According to MACE-MPA-0 (machine-learned potential), Cr4CN3 (space group Cmmm) has a formation energy from the elements of -0.30 eV per atom.